1. a-InGaZnO4 (low density, 4.75 g/cc), In atom (bonded to 5 O; 3.47 Å from the defect) at an O vacancy holding one H (charge -1; as H on metal; the missing O was bonded to 3 In; nearest metals In at 2.0 Å, In at 2.6 Å, In at 2.9 Å, Zn at 3.1 Å and In at 3.6 Å): HSE06 on r²SCAN geometries (remark: such values missed their lab check, which had only other elements; a learned potential made the glass; metals trap two of the electrons, and in HSE06 such forms are almost never as stable as charge +1) ¹¹⁵In quadrupolar coupling constant C_Q 259 MHz
2. amorphous In-Ga-Zn-O (In:Ga:Zn = 10:1:1), In atom (bonded to 6 O at 2.09 to 2.28 Å), defect-free quenched configuration #4: DFT-r2SCAN (remark: such values missed their lab check, which had only other elements; a learned potential made the glass) ¹¹⁵In quadrupolar coupling constant C_Q 187 MHz, asymmetry ηQ of the quadrupole coupling tensor 0.63